1. alpha-quartz SiO2 (P3221), Fe on Si's site, net spin 4 μB at charge 0 and 5 μB at charge -1, in a metastable form at charge -1: DD-r²SCAN + one-dimensional multiphonon theory with HSE06 coupling (remark: the carrier changes its orbital on the way; from an extrapolated curve; other routes probably dominate; depends on where the coupling is taken; such values missed their lab check badly, and real capture can be far faster) direct multiphonon hole capture cross-section at 300 K, charge state -1 1.7e-24 cm²
2. crystalline Si<sub>3</sub>Ge (P-4m2) with 2.5×10²⁰ cm⁻³ of As impurities at 2.08% Ge-site occupancy, non-SOC calculation, ordered alloy host at its undoped r2SCAN lattice constants, periodic neutral impurity array: LAK on r²SCAN geometries (remark: not checked against measurements; the sampled k-points may miss some valleys) E<sub>F</sub> − E<sub>CBM</sub> of the pure host at equal electron concentration with a homogeneous compensating background charge 0.225 eV